{"compound": "RuMgLa₂Ba", "space_group": "P4/mmm", "method": "r²SCAN", "interband part of Im ε(ω) at a photon energy of 3 eV": 9.6, "interband part of Im ε(ω) at a photon energy of 5 eV": 5.4}
{"compound": "Y6CS5", "space_group": "C2/m", "method": "r²SCAN", "interband part of Im ε(ω) at a photon energy of 3 eV": 3.5, "interband part of Im ε(ω) at a photon energy of 5 eV": 4.4}
{"compound": "AlGa₃In₄Ba₂", "space_group": "P-4m2", "method": "r²SCAN", "interband part of Im ε(ω) at a photon energy of 3 eV": 14, "interband part of Im ε(ω) at a photon energy of 5 eV": 4.4}
{"compound": "InZn₂Rh₄Fe", "space_group": "P4/mmm", "method": "r²SCAN", "interband part of Im ε(ω) at a photon energy of 3 eV": 14, "interband part of Im ε(ω) at a photon energy of 5 eV": 6.1}
{"compound": "HfTi2", "space_group": "P6/mmm", "method": "r²SCAN", "interband part of Im ε(ω) at a photon energy of 3 eV": 16, "interband part of Im ε(ω) at a photon energy of 5 eV": 8.1}
{"compound": "RhMgCa₂Ba", "space_group": "P4/mmm", "method": "r²SCAN", "interband part of Im ε(ω) at a photon energy of 3 eV": 6.1, "interband part of Im ε(ω) at a photon energy of 5 eV": 3.4}
{"compound": "Ga₂NiTi₃C", "space_group": "Fd-3m", "method": "r²SCAN", "interband part of Im ε(ω) at a photon energy of 0.5 eV": 62, "interband part of Im ε(ω) at a photon energy of 0.75 eV": 43, "interband part of Im ε(ω) at a photon energy of 1 eV": 34, "interband part of Im ε(ω) at a photon energy of 1.25 eV": 29, "interband part of Im ε(ω) at a photon energy of 1.5 eV": 26, "interband part of Im ε(ω) at a photon energy of 2 eV": 19}
{"compound": "Ru₄Ca₃Ge₄", "space_group": "I-43m", "method": "r²SCAN", "interband part of Im ε(ω) at a photon energy of 0.5 eV": 52, "interband part of Im ε(ω) at a photon energy of 0.75 eV": 55, "interband part of Im ε(ω) at a photon energy of 1 eV": 30, "interband part of Im ε(ω) at a photon energy of 1.25 eV": 30, "interband part of Im ε(ω) at a photon energy of 1.5 eV": 17, "interband part of Im ε(ω) at a photon energy of 2 eV": 12}
{"compound": "Ag₃Mg", "space_group": "I4/mmm", "method": "r²SCAN", "interband part of Im ε(ω) at a photon energy of 3 eV": 7.0, "interband part of Im ε(ω) at a photon energy of 5 eV": 3.5}
{"compound": "Ni₄Mg₂C", "space_group": "I4₁/amd", "method": "r²SCAN", "interband part of Im ε(ω) at a photon energy of 3 eV": 9.3, "interband part of Im ε(ω) at a photon energy of 5 eV": 5.8}
{"compound": "SnGa₅Ag", "space_group": "P4/mmm", "method": "r²SCAN", "interband part of Im ε(ω) at a photon energy of 3 eV": 7.8, "interband part of Im ε(ω) at a photon energy of 5 eV": 2.7}
{"compound": "Au₃Ag₂Mg₄", "space_group": "C2/m", "method": "r²SCAN", "interband part of Im ε(ω) at a photon energy of 0.5 eV": 80, "interband part of Im ε(ω) at a photon energy of 0.75 eV": 40, "interband part of Im ε(ω) at a photon energy of 1 eV": 32, "interband part of Im ε(ω) at a photon energy of 1.25 eV": 19, "interband part of Im ε(ω) at a photon energy of 1.5 eV": 11, "interband part of Im ε(ω) at a photon energy of 2 eV": 10}
{"compound": "Al₂Ni₅Sc", "space_group": "I4/mmm", "method": "r²SCAN", "interband part of Im ε(ω) at a photon energy of 0.5 eV": 51, "interband part of Im ε(ω) at a photon energy of 0.75 eV": 32, "interband part of Im ε(ω) at a photon energy of 1 eV": 35, "interband part of Im ε(ω) at a photon energy of 1.25 eV": 36, "interband part of Im ε(ω) at a photon energy of 1.5 eV": 28, "interband part of Im ε(ω) at a photon energy of 2 eV": 27}
{"compound": "La4Pt3Ga", "space_group": "Pmm2", "method": "r²SCAN", "interband part of Im ε(ω) at a photon energy of 0.5 eV": 76, "interband part of Im ε(ω) at a photon energy of 0.75 eV": 46, "interband part of Im ε(ω) at a photon energy of 1 eV": 33, "interband part of Im ε(ω) at a photon energy of 1.25 eV": 24, "interband part of Im ε(ω) at a photon energy of 1.5 eV": 18, "interband part of Im ε(ω) at a photon energy of 2 eV": 12}
{"compound": "AlPdLa", "space_group": "Pbcm", "method": "r²SCAN", "interband part of Im ε(ω) at a photon energy of 0.5 eV": 81, "interband part of Im ε(ω) at a photon energy of 0.75 eV": 58, "interband part of Im ε(ω) at a photon energy of 1 eV": 42, "interband part of Im ε(ω) at a photon energy of 1.25 eV": 31, "interband part of Im ε(ω) at a photon energy of 1.5 eV": 24, "interband part of Im ε(ω) at a photon energy of 2 eV": 17}
{"compound": "PdRh₂Hf", "space_group": "P4/mmm", "method": "r²SCAN", "interband part of Im ε(ω) at a photon energy of 0.5 eV": 33, "interband part of Im ε(ω) at a photon energy of 0.75 eV": 40, "interband part of Im ε(ω) at a photon energy of 1 eV": 36, "interband part of Im ε(ω) at a photon energy of 1.25 eV": 32, "interband part of Im ε(ω) at a photon energy of 1.5 eV": 21, "interband part of Im ε(ω) at a photon energy of 2 eV": 13}